Computed values

formula	case	method	remark	result
amorphous HfO2 film surface with an areal OH density of 6.7/nm²	reaction C2H3O2* + H2O → AcOH + OH* at a full inhibitor layer of acetic acid (bound by AcOH + OH* → C2H3O2* + H2O; 6.7 per nm²), surface cell area 1.19 nm², p = 10 Pa	transition-state theory on ωB97M-V//r2SCAN+rVV10	r2SCAN+rVV10 missed its lab check on layers' densities and losses; one patch of a glass that a learned potential made; with estimated vibrations	Arrhenius activation energy for desorption of the gaseous product at 250 °C 0.68 eV; log10 of the rate coefficient for desorption of the gaseous product in s⁻¹ at 250 °C 10.5
TiN (100), bare	reaction [CH3S]* + MoCl5 → Cl* + [CH3S]MoCl4 at a full inhibitor layer of methanethiol (bound by MeSH → CH3S* + ½ H2; 6.2 per nm²), surface cell area 1.78 nm², p = 10 Pa	transition-state theory on r2SCAN+rVV10	not checked against measurements; from a constrained structure, not a true saddle; its electronic state is in doubt; the adsorbed precursor is ionized, so this holds only at about one per cell; with estimated vibrations	log10 of the pre-exponential factor for the reaction from the adsorbed state in s⁻¹ at 400 °C 10.8